First-principles data

With transition-state theory on HSE06-D3(BJ)//r2SCAN+rVV10, we obtain for RuO4 adsorbed on a full inhibitor layer of acetylacetone (enol) (bound by Hacac + NH2* → C5H7O2* + NH3; 3.4 per nm²) on amorphous Si3N4, surface groups: 4.3 NH2/nm² + 4.3 NH/nm² (at a gas pressure of 10 Pa, in a 1.16 nm² simulation cell) (remark: not checked against measurements; one patch of a glass that a learned potential made; the slab has a lower form; with estimated vibrations) a log10 of the equilibrium fractional coverage by the intact molecule, ignoring reactions (250 °C) of -8.3.

With LAK on r2SCAN geometries, we obtain for a Ga atom (bonded to 4 O; 3.78 Å from the defect) at interstitial H (charge +1; as a hydroxyl; nearest metals In at 2.6 Å, In at 2.7 Å, In at 2.7 Å, Zn at 2.9 Å and Ga at 3.0 Å) in a-InGaZnO (In:Ga:Zn = 3:1:2) (remark: such values missed their lab check; a learned potential made the glass; the structure isn't a minimum in HSE06) a quadrupole coupling C_Q of ⁷¹Ga of 21.2 MHz.

Calculations on an isolated slab with 8 metal-atom layers built from bulk P21/c HfO2 in the (011) orientation (H2O adsorbed on both faces, 2 per 37 Å² on each) with one-shot HSE06 on r2SCAN+rVV10 orbitals and geometries (remark: not checked against measurements) yield an energy relative to the bulk monoclinic (P21/c) phase and free H2O at 0 K of 44.2 meV per cation.

With DFT-r2SCAN, we obtain for an In atom (bonded to 5 O at 2.04 to 2.21 Å) in amorphous In-Ga-Zn oxide (In:Ga:Zn = 4:1:1) (defect-free, quenched sample 4) (remark: such values missed their lab check, which had only other elements; a learned potential made the glass) a quadrupole coupling C_Q of ¹¹⁵In of -225 MHz and a field-gradient asymmetry η of 0.17.